Computed values

r2SCAN+rVV10, averaged at 300 K predicts that monoclinic Bi1 Br1 I1 Sb1 in No. 12 has an average hole effective mass of 0.69 m₀.
r2SCAN gives trigonal Be3 Ni4 Si3 in No. 164 a bulk resistivity at room temperature of 6.8 uOhm cm.